Calculated properties

formula, symmetry, system, theory, remark, result
silicon, "Fd-3m, no. 227", "substitutional B on the Si site at the 90° Shockley partial dislocation, Burgers vector 1/6⟨112⟩, line along ⟨110⟩, glide plane (111), core structure: glide set, with the single-period reconstruction, one defect per 15.4 Å of line", HSE06 on r2SCAN geometries, not checked against measurements, "lowest-formation-energy charge state in the dislocation core, EF at midgap -1 e; stable q (bulk site, EF − EV = Eg/2) -1 e"
(001)-oriented SrNbO3/P4mm-KNbO3/SrNbO3 heterostructure with SrO-terminated electrodes under short-circuit boundary conditions, -, "17-cation-layer film, NbO2 termination, SrNbO3 (cubic perovskite) strained to the film lattice, abrupt monodomain model", LDA on r2SCAN+rVV10 geometries, "the same calculation in HSE06 missed its lab check; sensitive to the k-mesh; carriers spilled into the film in r2SCAN+rVV10, so barriers and fields reflect a pinned band edge, not the interface; rough, as the potential in the film isn't linear", electron barrier height for polarization directed away from the interface -0.52 eV; Φn (P pointing toward the interface) -0.42 eV; φBp at the interface where P points from the electrode into the film 2.02 eV; p-type SBH (polarization into the interface) 1.92 eV